Calculated properties

At the HSE06 on r²SCAN geometries level, an O atom (bonded to 2 Ga and 2 Zn; 2.59 Å from the defect) at an O vacancy with one H 4.0 Å away (charge -1; as H on metal; the missing O was bonded to 2 Ga and 2 Zn; the metals nearest to the vacant site are Ga at 1.3 Å, Zn at 1.8 Å, Zn at 2.0 Å, Zn at 3.1 Å and Ga at 3.6 Å) in amorphous oxide with a metal composition of In:Ga:Zn = 1:3:6 (remark: such values missed their lab check; a learned potential made the glass; metals trap two of the electrons, and in HSE06 such forms are almost never as stable as charge +1; includes a lasting rearrangement of the glass) shows a C_Q(¹⁷O) of 4.28 MHz.

According to r²SCAN on r²SCAN+rVV10 geometries, a surface Cu atom (bonded to H and 9 Cu; 0.1 Å below the adsorbate-free surface's top heavy atom; one of 2 alike) beside the adsorbed product of the step SiH3(NiPr2) → SiH3* + NiPr2* on adsorbate-free Cu(111) (at a coverage of 1.14/nm²) (remark: the product may have lower forms) has a net Bader charge of the copper atom in the ground state of 0.03 e and a final-state partial charge on Cu from Bader analysis, including the charge of the core hole of 0.52 e.

At the DD-PBE0 on HSE06 geometries level, Be(Al)–H(i) in wurtzite AlN (charge -1, spin 1/2, about Cs symmetry, nucleus: Al with 4 N at 1.90 to 1.92 Å and 1 H at 2.05 Å, 2.05 Å from the atom with the most spin) (remark: this charge is never the stable one; the sign means little, as η is near 1) shows a ²⁷Al quadrupolar coupling constant of -1.83 MHz.

At the ωB97M-V/SMD//B3LYP-D4 level, hydrolytic Si–N scission mediated by aqueous H3PO4 in a SiF3-NHSi(OH)3 cluster representing silicon nitride (explicit solvation by 3 further H2O, 1 mol dm⁻³ etchant, by an associative mechanism) (remark: this method missed its lab check; ωB97M-V's Si-N barriers are far below those from measured etch rates) shows a contribution of the gas-phase electronic energy to Δ‡G at T = 25 °C of 37.0 kJ/mol, an implicit solvation contribution to the free energy barrier at 25 °C of 28.1 kJ/mol, a zero-point component ΔE_ZPE of the Gibbs activation energy at 25 °C of -2.5 kJ/mol, a thermal enthalpy contribution to the Gibbs free energy of activation at 25 °C of -2.2 kJ/mol and a −TΔ‡S (25 °C) of 2.7 kJ/mol.

According to optB86b-vdW on r²SCAN geometries, vacancy-mediated vanadium diffusion in CNTi2 (I41/amd, no. 141) (atomically ordered alloy, impurity substituting for titanium and paired with a vacant titanium site) (remark: the same calculation in r2SCAN missed its lab check) has a Q at fixed vacancy concentration of 4.13 eV.

At the rev-vdW-DF2 level, SiHI2 adsorption on the Ru/Si-terminated CsCl-type RuSi(110) surface bearing 12.3 F per nm² (0.97 nm² surface supercell) (remark: this method missed its lab check on clean surfaces; the surface itself rearranges; the layer rearranges into a lower form than its reference; the layer has a lower arrangement that the search missed; may include a further rebuilding of the surface) shows an energy of formation from HI(g), SiH4(g) and H2(g) of -2.65 eV.

At the optB86b-vdW on r²SCAN geometries level, Ir migration by the vacancy mechanism in ZrSi2 (Cmcm) (on Si's site, paired with a vacancy of Si, axes c < a < b, rich limits set by the pure elements or spontaneous vacancies, ignoring other compounds) (remark: the same calculation in r2SCAN missed its lab check; diffusion in real samples may be far faster) shows a diffusion activation energy at the equilibrium vacancy concentration under Zr-rich conditions of 1.74 eV and a diffusion activation energy at the equilibrium vacancy concentration under Si-rich conditions of 2.75 eV.

At the PW6B95-D3(BJ)//ωB97X-D3(BJ) level, a gas-phase ligand-exchange intermediate (reactants ReF6 + BCl3, products ReClF5 + BCl2F) (doublet, with both the old and the new bonds) (remark: not checked against measurements; strong spin-orbit coupling is left out) shows a ΔH_298 with respect to the isolated reactants of 45.7 kJ/mol.

According to RPBE on r²SCAN geometries, Be on N's site in ZrN (Fm-3m) (rich limits set by the pure elements or spontaneous vacancies, ignoring other compounds) (remark: not checked against measurements) has a Be impurity formation energy in the Zr-rich limit, referenced to bulk Be of 1.45 eV and a Be impurity formation energy in the N-rich limit, referenced to bulk Be of 3.42 eV.

According to DFT-LDA, HfO2:Lu (Pca2₁, 6.25% cation-site substitution, 1.56% of O sites vacant for charge balance) ((001) film, -2% biaxial strain, one Hf30Lu2O63 SQS, lowest-barrier unconstrained switching path found, 32 f.u.) (remark: not checked against measurements; the path passes a structure below both polar states) has a polarization reversal barrier of 31.0 meV per formula unit.

At the r²SCAN on HSE06 geometries level, Sn(Si)–Sn(Si) in low quartz (O2Si) (charge -1, spin 1/2, about C1 symmetry, nucleus: Sn with 4 O at 1.94 to 2.03 Å, part of the defect, 2.03 Å from the atom with the most spin) (remark: a lower, rearranged state exists; the isotropic part lacks core polarization) shows an isotropic ¹¹⁹Sn hyperfine coupling constant A_iso of -5051 MHz and a ¹¹⁹Sn dipolar hyperfine coupling T (A∥ = a_iso + 2T) of -108 MHz.

At the transition-state theory on rev-vdW-DF2//r²SCAN+rVV10 level, the reaction H2Se(g) → SeH* + H* (dissociative adsorption; SeH goes to the Ga atom and H to the As atom) at two bonded surface atoms (bare Ga and bare As) on clean GaAs(110) (1.35 nm² cell) (remark: r2SCAN+rVV10 missed its lab check on barriers) shows a base-10 logarithm of the per-site rate (s⁻¹, per free site) of barrier crossing from the gas at 1 Torr and 400 °C of 2.0, a base-10 logarithm of the per-site rate (s⁻¹, per free site) of barrier crossing from the gas at 1 Torr and 550 °C of 2.1, a base-10 logarithm of the per-site rate (s⁻¹, per free site) of barrier crossing from the gas at 1 Torr and 700 °C of 2.2, a log10 k (s⁻¹) for barrier crossing from the adsorbed state, 400 °C of 7.6, a log10 k (s⁻¹) for barrier crossing from the adsorbed state, 550 °C of 8.6 and a log10 k (s⁻¹) for barrier crossing from the adsorbed state, 700 °C of 9.3.

At the GGA-PBEsol level, the band of the up-and-down vibration of H bonded to three Rh (one mode per cell) at the reacting site before the step Et* + H* → C2H6 (earlier: C2H6 dissociates at a bond to H) on adsorbate-free Rh(111) (1.0 nm² supercell) (remark: such values missed their lab check in r2SCAN+rVV10) shows an ω_harm of 1137 cm^-1.

At the r²SCAN+rVV10 level, (111)-oriented polar orthorhombic HfO2 (space group Pca2_1) between short-circuited (0001)-oriented ruthenium electrodes (6 cation planes thick, hcp Ru strained to fit the film, abrupt single-domain model, polarization counted from cubic fluorite, with 1/2 O removed and 1/2 F added for each outermost cation at its top interface, polarized toward the top interface) (remark: the same calculation in HSE06 missed its lab check) shows a conduction-band offset from the electrode Fermi level (P away from the interface) of 2.08 eV, an electron barrier height for polarization directed toward the interface of 2.21 eV, a p-type Schottky barrier with polarisation pointing away from the interface of 2.84 eV and a hole barrier height for polarization directed toward the interface of 2.71 eV.

At the HSE06 hybrid DFT level, Ni(Ti) in anatase O2Ti (charge -1, spin 1/2, about D2d symmetry, nucleus: Ni with 6 O at 1.85 to 1.99 Å, part of the defect and with the most spin) shows a net spin within the atom's Voronoi cell of 0.928 electrons, a site-projected net spin of s character (PAW sphere) of 0.002 electrons, a N_p↑ − N_p↓ in the atom's PAW sphere of 0.002 electrons and an integrated d spin density inside the atomic PAW sphere of 0.916 electrons.

According to HSE06 hybrid DFT, Bi(Si)–S(Si) in diamond cubic Si (Fd-3m, no. 227) (charge 0, spin 1/2, about Cs symmetry, nucleus: Si with 1 S at 2.30 Å and 3 Si at 2.33 to 2.36 Å, 4.0 Å from the atom with the most spin) (remark: probably depends on the cell's size; the isotropic part lacks core polarization) has a ²⁹Si Fermi contact term of -17.7 MHz and an anisotropic HF interaction constant b for ²⁹Si (defined by A∥ = a + 2b) of -8.19 MHz.

At the one-shot HSE06 on r²SCAN+rVV10 orbitals and geometries level, a free-standing (111) film of 6 cation layers cut from polar orthorhombic (Pca21) Hf0.5Zr0.5O2 (polar axis c, Hf and Zr in alternate planes, with 1 × (OH⁻ added on the positive face and H⁺ added on the negative face), doped with 1 Ge for Hf per 45 Å² cell, dopants in the outermost cation layer at the polarization's negative face) (remark: the same calculation in r2SCAN+rVV10 missed its lab check; includes a lasting rearrangement of the host) shows a segregation energy of Ge from the film's middle, negative if favorable of -0.653 eV per Ge.

According to r²SCAN with a full core hole, an O atom (neighbours Ga at 1.83 Å (which has 4 O), In at 2.10 Å (5 O), In at 2.16 Å (5 O)) in amorphous oxide with a metal composition of In:Ga:Zn = 1:2:1 (pristine structure from quench run 7, 1 eV line broadening, absolute energy scale set by the measured peak of ZnO) (remark: not checked against measurements; a learned potential made the glass) has an O K-edge absorption cross section at the 1st of 3 peaks of 1.15 Mb, an O K-edge XAS peak cross-section (peak 2 of 3) of 0.82 Mb and an O K-edge absorption cross section at the 3rd of 3 peaks of 0.48 Mb.

At the HSE06 ΔSCF on r²SCAN+rVV10 geometries level, a Cl atom (bonded to Cu of the surface) of reacted SiMe3Cl (split into C3H9Si (on Cu and O) and Cl (on Cu)) on bare Cu2O(111) (coverage 0.81 per nm²) (remark: not checked against measurements; another termination may be more stable; the surface is metastable, as it has a lower form; includes a rearrangement of the slab; other products may be lower) shows a core-level shift (CLS) of Cl 2p3/2 with respect to Cl bound to Si in the free chlorotrimethylsilane molecule of -2.25 eV.

At the rev-vdW-DF2 level, CH2 on CH2CHCHCH2-precovered Ru(0001) (2.0 CH2CHCHCH2/nm²) (1.02 nm² surface supercell) shows a total net Bader charge summed over the adsorbate atoms of -0.50 e, a ΔΦ (after minus before adsorption) of -0.11 eV and a maximum harmonic vibrational wavenumber of the adsorbate of 2923 cm^-1.

At the r²SCAN-D4/SMD//B3LYP-D4 level, hydrolytic Si–N scission mediated by aqueous H3PO4 in a SiF3-NHSiF3 cluster representing silicon nitride (explicit solvation by 3 further H2O, 1 mol dm⁻³ etchant, by an associative mechanism) (remark: this method missed its lab check; the change with temperature is unreliable; ωB97M-V's Si-N barriers are far below those from measured etch rates) shows a log10 k (Eyring, per bond, k in s⁻¹, 80 °C, 1 M etchant) of 7.2 and a log10 k (Eyring, per bond, k in s⁻¹, 160 °C, 1 M etchant) of 6.3.

At the r2SCAN meta-GGA level, an O atom (bonded to 1 In and 2 Ga; 3.93 Å from the defect) at an O vacancy holding two H (charge 0; as two H on metals; the missing O was bonded to 1 In and 2 Ga; nearest metals Ga at 1.6 Å, Ga at 2.1 Å, In at 2.4 Å, Ga at 3.2 Å and Ga at 3.6 Å) in amorphous In-Ga oxide (In:Ga = 1:5) (remark: not checked against measurements; a learned potential made the glass; with the core hole its sign may differ) shows an initial-state chemical shift of the O 1s binding energy from its mean in the defect-free film of 0.32 eV and an initial-state chemical shift of the O 1s XPS binding energy from the same atom's defect-free value of 0.02 eV.

At the GGA-PBEsol level, Co diffusion along the coincidence interface of Cu(001) with TiN(001) (periodic interface cell with 13:9 surface cells, 33.7° between the lattices, TiN strain 1.5% × 1.5%) (remark: the same calculation in r2SCAN missed its lab check; an idealized interface; may depend on the cell's width) shows a segregation energy referenced to the solute's lowest-energy site in bulk Cu (negative values favor segregation) of -0.58 eV.

At the PBEsol on HSE06 geometries level, Si(Zr)–Si(Zr) in monoclinic O2Zr (P21/c, no. 14) (charge -1, spin 1/2, about C1 symmetry, nucleus: O with 4 Zr at 2.14 to 2.29 Å, 3.91 Å from the atom with the most spin) (remark: this charge is never the stable one) shows a ¹⁷O isotropic hyperfine coupling constant of -0.66 MHz, an anisotropic ¹⁷O hyperfine coupling constant b (A∥ = a + 2b) of -3.40 MHz, a ¹⁷O nuclear quadrupole coupling e²Qq/h of -0.95 MHz and a net spin within the atom's Voronoi cell of 0.039 electrons.

At the r²SCAN+rVV10 level, rock-salt AlN co-doped with 4.17 at.% In and 4.17 at.% La (cation basis) (0 GPa, Al44In2La2N48 quasirandom supercell, single configuration) shows a volume/cation of 17.85 Å³.

According to DD-PBE0 on HSE06 geometries, O(i)–O(i) in ferroelectric orthorhombic HfO2 (charge -1, spin 1/2, about C1 symmetry, nucleus: Hf with 7 O at 2.05 to 2.24 Å, 2.05 Å from the atom with the most spin) (remark: this charge is never the stable one; the electron may be partly the host's own; the isotropic part lacks core polarization) has an isotropic hyperfine coupling constant of ¹⁷⁷Hf of -11.9 MHz and a ¹⁷⁷Hf anisotropic hyperfine parameter b (A∥ = a + 2b) of -0.43 MHz.

According to HSE06 hybrid DFT, Sc on La's site in hexagonal La2O3 (P-3m1) (charge -1, spin 1/2, about Cs symmetry) (remark: the cell is far too small for this state) has a total spin-up minus spin-down population of the La atoms of 0.51 electrons, a total spin-up minus spin-down population of the O atoms of 0.48 electrons and a total spin-up minus spin-down population of the Sc atoms of 0.01 electrons.

At the r²SCAN-D4/SMD//B3LYP-D4 level, Si-O bond breaking by H3PO4(aq) in SiO2 modeled as a Si(OH)3-OSi(OH)3 cluster (explicit solvation by 2 further H2O, 1 mol dm⁻³ etchant, by an associative mechanism) (remark: this method missed its lab check; the change with temperature is unreliable) shows a log10 k (Eyring, per bond, k in s⁻¹, 80 °C, 1 M etchant) of 1.1 and a log10 k (Eyring, per bond, k in s⁻¹, 160 °C, 1 M etchant) of 1.4.

At the r²SCAN+rVV10//rev-vdW-DF2 level, dissociation of adsorbed Ir(hfac)(CO)2 into adsorbed Ir(hfac)(CO) and adsorbed CO on Ir(111) carrying 11.2 preadsorbed Al atoms per nm² (1.61 nm² cell, hfac: hexafluoroacetylacetonate) (remark: the same calculation in rev-vdW-DF2 missed its lab check on clean surfaces' barriers; the surface itself rearranges; the search may have missed a lower arrangement of the layer) shows a saddle-point energy with respect to the gaseous reactant of -5.54 eV.

At the binary-encounter-Bethe (BEB) theory on Hartree-Fock orbitals with an ωB97M-V threshold level, gaseous W(vtms)(CO)4 (name: tetracarbonyl(vinyltrimethylsilane)tungsten) (remark: not checked against measurements) shows an electron-impact total ionization cross section (TICS) at 8 eV of 0.166 Å², an electron-impact total ionization cross section (TICS) at 10 eV of 1.27 Å², an electron-impact total ionization cross section (TICS) at 12 eV of 2.46 Å², an electron-impact total ionization cross section (TICS) at 15 eV of 4.69 Å², an electron-impact total ionization cross section (TICS) at 20 eV of 10.4 Å² and an electron-impact total ionization cross section (TICS) at 30 eV of 20.3 Å².

According to GGA-PBEsol, an α-In2Se3-type monolayer of GaInSSe2 (Se-Ga-S-In-Se from the bottom) (the polar form is the one with its fourfold metal below, in a form that is polar, but stacked as AbBaC, on the polar form's lattice) (remark: not checked against measurements) has an energy relative to the polar form of 11.51 meV per 5-atom cell.

At the DD-PBE0 on HSE06 geometries level, Mg(B)–N(B) in h-BN (at the measured lattice, charge +2, spin 1/2, about C1 symmetry, nucleus: N with 3 N at 1.27 to 1.36 Å, part of the defect, 4.04 Å from the atom with the most spin) shows an a_iso(¹⁴N) of -0.36 MHz, a ¹⁴N anisotropic hyperfine constant b (A∥ = a + 2b) of -0.42 MHz, a ¹⁴N nuclear quadrupole coupling constant of 0.88 MHz and a net spin within the atom's Voronoi cell of -0.004 electrons.